DFT results

Task: estimate the r²SCAN on HSE06 geometries result for a N interstitial in wurtzite GaN (charge 0, spin 1/2, about Cs symmetry, nucleus: N with 1 N at 1.34 Å and 2 Ga at 1.89 Å, part of the defect, 1.34 Å from the atom with the most spin).
Answer: quadrupolar coupling constant C_Q for nitrogen-14 -5.17 MHz and net unpaired spin inside the atomic Voronoi polyhedron 0.197 electrons

Q: What does r²SCAN on HSE06 geometries give for a Sb dopant on a Si site in beta-Si₃N₄ (charge 0, spin 1/2, about Cs symmetry, nucleus: N with 3 Si at 1.75 Å, 2.92 Å from the atom with the most spin) (remark: this charge is never the stable one)?
A: The quadrupolar coupling constant C_Q for nitrogen-14 is -2.05 MHz and the net unpaired spin inside the atomic Voronoi polyhedron is 0.045 electrons.